Calculated properties

Task: estimate the r2SCAN shifted to the HSE06 gap result for trigonal NaBaIrF6 [P312].
Answer: RI (long-wavelength limit) 1.51, optical permittivity ε_opt 2.27, real refractive index (589 nm) 1.52, long-wavelength birefringence 0.005, Δn(589 nm) 0.005 and Abbe number 69

Task: estimate the r2SCAN result for monoclinic CoTi2Se4 [C2/m].
Answer: mean net atomic charge of Co from Bader analysis 0.63 e, mean net atomic charge of Ti from Bader analysis 1.63 e and mean net atomic charge of Se from Bader analysis -0.97 e

Q: What does r2SCAN give for Pb3AlF9·H2O [P-1]?
A: The principal EFG component Vzz at the Al site is 0.32 ×10²¹ V/m², the η of the EFG at Al is 0.95, the modulus of the aluminum nuclear quadrupole coupling e²Qq/h is 1.13 MHz, the highest nuclear quadrupole resonance frequency of aluminum is 0.301 MHz, the principal EFG component Vzz at the O site is -12.2 ×10²¹ V/m² and the η of the EFG at O is 0.86.

Task: estimate the r2SCAN+rVV10 result for KLiSbBr6 [P312].
Answer: magnetic moment 0.00 μ_B/atom

Task: estimate the r2SCAN+U result for triclinic CaCo2(P2O7)2 [P1].
Answer: elastic tensor component C44 45.3 GPa, elastic tensor component C55 59.6 GPa, elastic tensor component C66 38.1 GPa, elastic tensor component C14 0.5 GPa, elastic tensor component C15 4.5 GPa and elastic tensor component C16 12.3 GPa

Q: What does r2SCAN give for the 99Ru Mössbauer effect in tetragonal CaRu4Ge6 [I-42m]?
A: The Ru isomer shift relative to Ru metal is -0.35 mm/s, the quadrupole coupling eQV_zz at the Ru site is 0.52 mm/s, the principal EFG component Vzz at the Ru site is 6.75 ×10²¹ V/m² and the η of the EFG at Ru is 0.07.

Q: What does r2SCAN give for cubic TiTaMoCo [F-43m]?
A: The interband imaginary permittivity ε″ at 3 eV is 26 and the interband imaginary permittivity ε″ at 5 eV is 15.

Q: What does r2SCAN+rVV10 give for tetragonal RbAmS4 [P4/nbm]?
A: The atomic volume is 24.6 Å^3/atom.

Q: What does r2SCAN give for hexagonal Ti3RhPtIn3 [P-6]?
A: The In 5s electron count per atom (filled states) is 1.1, the occupied In 5s band center relative to the Fermi level is -6.24 eV, the In 5p electron count per atom (filled states) is 2.4 and the occupied In 5p band center relative to the Fermi level is -3.32 eV.

Task: estimate the r2SCAN result for Gd3Os4Ge13 [Pm-3n].
Answer: g(EF) 0.36 per eV per atom

Task: estimate the r2SCAN + spin-orbit coupling result for RbTiNbO5 [Pnma].
Answer: spin-splitting energy ΔE (VB) 0.00 meV, spin-splitting coefficient αVB 0.00 eV Å, spin-orbit-induced spin splitting in the conduction band 0.00 meV and conduction band spin splitting parameter αc 0.00 eV Å

Task: estimate the r2SCAN+U result for monoclinic LaV(PO4)2 [C2].
Answer: ΔE to next VB (same spin) 0.34 eV